Computed values

formula, space group, case, functional, remark, result
the aqueous cleavage of the Ge-Ge bond of Ge(GeH3)3-GeH3 (a cluster model of germanium) by HF, -, "3 further explicit waters, etchant at 1 mol/L, direct path with no adduct", LC-ωPBE-D3(BJ)/SMD//B3LYP-D4, this method missed its lab check, "G(reactant complex) − G(separated reactants) at 25 °C 25.6 kJ mol⁻¹; relative free energy of the TS (Ge-F formation, Ge-Ge cleavage and 4 H transfers, separated reactants = 0, 25 °C) 188.6 kJ mol⁻¹; product-complex free energy at 25 °C, referenced to the free reactants 49.0 kJ mol⁻¹"
bare Mo(110), -, "bis(cyclopentadienyl)dihydridomolybdenum adsorbed on a full inhibitor layer of aniline (bound by aniline → C6H6N* + ½ H2; 2.6 per nm²), less one molecule per cell,, 1.54 nm² cell", transition-state theory on rev-vdW-DF2//r²SCAN+rVV10, not checked against measurements; with estimated vibrations, "Arrhenius activation energy for molecular desorption (250 °C) 2.10 eV; log10[k_des,mol (s⁻¹)] at 150 °C -6.6; log10[k_des,mol (s⁻¹)] at 250 °C -1.8; log10[k_des,mol (s⁻¹)] at 350 °C 1.5"
"bare Mo(110) versus 4H-SiC(0001), with one OH on each top Si atom", -, "initial uptake of Mo(CO)6 with no inhibitor, precursor at 10 Pa", transition-state theory on optB88-vdW//r²SCAN+rVV10 (no better than guessing on published processes), "r2SCAN+rVV10 missed its lab check on sticking probabilities; first steps on ideal surfaces, not a film's selectivity; this approach missed its lab check on selectivity; uptake on Mo(110) may be too high", "decades of uptake selectivity, Mo(110) over hydroxylated SiC, at 150 °C 15.6; decades of uptake selectivity, Mo(110) over hydroxylated SiC, at 250 °C 13.3; decades of uptake selectivity, Mo(110) over hydroxylated SiC, at 350 °C 11.7"
a 4-layer stack of H-MoTe2 in AbA BcB AbA BaB stacking, -, "sites lettered from the bottom, anions in capitals", LDA, not checked against measurements, valence band maximum with respect to the top-surface vacuum level -4.968 eV; conduction-band minimum (CBM) measured from the upper-surface vacuum level -4.191 eV
"clean Si(001)-2×1, strained by −3.0% in its plane", -, "reaction Sb (second layer) + Si (top layer) → Sb (top layer) + Si (second layer) (direct exchange between the top two layers; the two bonded atoms swap places directly, with no adatom or vacancy to help), 2.22 nm² cell", rev-vdW-DF2//r²SCAN+rVV10, not checked against measurements, "forward reaction barrier, Ea,fwd 0.35 eV; reverse reaction barrier 1.60 eV; ΔE‡_overall, largest rise from any state to a subsequent one 0.40 eV"
Pt₂Te₃, No. 166, r2SCAN structure, r²SCAN+SOC, "without dispersion, so weakly bound layers or chains may lie too far apart", G/A (ballistic) across (0001) 0.119 ×10¹⁵ S/m²; G/A (ballistic) across (10-10) 0.284 ×10¹⁵ S/m²; G/A (ballistic) across (11-20) 0.279 ×10¹⁵ S/m²; G/A (ballistic) across (10-11) 0.285 ×10¹⁵ S/m²
low-density amorphous InGaZnO₄ (4.75 g/cm³), -, "O atom (bonded to 1 In, 1 Ga and 1 Zn at 1.84 to 2.00 Å), defect-free, quenched sample 7", LAK on r²SCAN geometries, such values missed their lab check; a learned potential made the glass, electric quadrupole coupling constant C_Q of the O-17 nucleus 4.70 MHz
acid dissociation [Cu(C₂H₈N₂)(H₂O)₃]²⁺ ⇌ [Cu(C₂H₈N₂)(OH)(H₂O)₂]⁺ + H⁺ in water, -, "ligand, in any protonation state: ethylenediamine", LC-ωPBE-D3(BJ)/SMD//B3LYP-D4 with no outer waters and a literature proton hydration energy, the same calculation in ωB97M-V/SMD missed its lab check; the method's mean absolute error on like measurements is 4.1 log units, negative base-10 logarithm of the acid dissociation constant at 25 °C 8.5
gaseous Sn(GeH3)Cl2, -, name: dichloro(germyl)tin, ωB97M-V//ωB97X-D3(BJ), not checked against measurements, AIE 7.52 eV
the gas-phase dissociative electron attachment e⁻ + Fe(CO)(NO)2 → Fe(NO)2⁻ + CO, -, -, ωB97M-V//ωB97X-D3(BJ), not checked against measurements; spin-contaminated, thermochemical onset at 0 K -0.15 eV
"loss of one Cl atom from adsorbed MoOCl₃ to the surface, forming MoOCl₂* and Cl*, on Si-terminated MoSi₂(112) in the tetragonal phase", -, -, optB88-vdW//rev-vdW-DF2, this method puts whole depositions too far uphill, reaction energy for separately adsorbed reactants and products -0.94 eV
pristine Si(100) in the p(2×2) asymmetric-dimer structure, -, "band of the symmetric C-H stretch of CH3 bonded to N (the lower in wavenumber of 2 such; 3 modes per cell) at the reacting site after the step Hf(NEtMe)4 → Hf(NEtMe)3* + NEtMe*, 1.2 nm² cell", PBEsol, the product may have lower forms, intensity-weighted average harmonic wavenumber 2864 1/cm
vapor-phase ligand metathesis of Rh(CH₂CHCH₂)(CO)₂ with SiH₂Cl₂ giving RhCl(CO)₂ and SiH₂ClCH₂CHCH₂, -, -, transition-state theory with Eckart tunneling on PBE0-D3(BJ)//ωB97X-D3(BJ), not checked against measurements, log₁₀[k∞(100 °C)/(cm³ molec⁻¹ s⁻¹)] -28.4; log₁₀[k∞(200 °C)/(cm³ molec⁻¹ s⁻¹)] -25.7; log₁₀[k∞(300 °C)/(cm³ molec⁻¹ s⁻¹)] -23.9; log₁₀[k∞(400 °C)/(cm³ molec⁻¹ s⁻¹)] -22.7
pair of neutral Ar and Co atoms in vacuum, -, "lowest electronic state found, relative to the separate atoms", scalar-relativistic r²SCAN, not checked against measurements, interaction potential at an internuclear distance of 0.5 Å 935.0 eV; interaction potential at an internuclear distance of 0.6 Å 522.9 eV; interaction potential at an internuclear distance of 0.7 Å 285.4 eV
gas-phase dissociative electron attachment e⁻ + SiMe3(Me-amd) → SiMe2(Me-amd) + CH3⁻, -, "Me-amd: N,N'-dimethylacetamidinato", r²SCAN-D4//ωB97X-D3(BJ), not checked against measurements, thermochemical onset at 0 K 3.41 eV
pair of neutral Tc and Hg atoms in vacuum, -, "lowest electronic state found, relative to the separate atoms", scalar-relativistic r²SCAN, not checked against measurements, interaction potential at an internuclear distance of 0.9 Å 441.7 eV; interaction potential at an internuclear distance of 1 Å 273.9 eV